Simulation summary

Task: estimate the the RPA on formation and cohesion (on r²SCAN's orbitals) result for Ti4Al3 (No. 191).
Answer: cohesive energy by the RPA 4.35 eV per atom

Q: What does the RPA on formation and cohesion (on r²SCAN's orbitals) give for Li2SiS3 (Cmc21)?
A: The cohesive energy by the RPA is 3.83 eV per atom and the formation energy by the RPA is -1.24 eV per atom.

Task: estimate the the RPA on formation and cohesion (on r²SCAN's orbitals) result for ilmenite-type LiNbO3 (R-3).
Answer: cohesive energy by the RPA 5.83 eV per atom and formation energy by the RPA -2.67 eV per atom
As measured, LiNbO3 (hexagonal, R3c) has a formation enthalpy of -1365.2 kJ/mol (298 K).

Task: estimate the the RPA on formation and cohesion (on r²SCAN's orbitals) result for HfAl2 (No. 141).
Answer: cohesive energy by the RPA 4.70 eV per atom and formation energy by the RPA -0.44 eV per atom